First-principles data

[PET-OMat-S (machine-learned potential)] rhombohedral B1 I1 N2 Sr2 in R-3m, No. 166 (remark: without LO-TO splitting): top optical phonon = 1712 cm-1
[r2SCAN+rVV10] alpha-PbO, -3% uniaxial strain along [001] (remark: doubtful: the pseudopotential, basis or grid may have caused an error): lattice constant c = 4.839 Å; vs expt.: unstrained PbO (red tetragonal, P4/nmm): c = 5.023 Å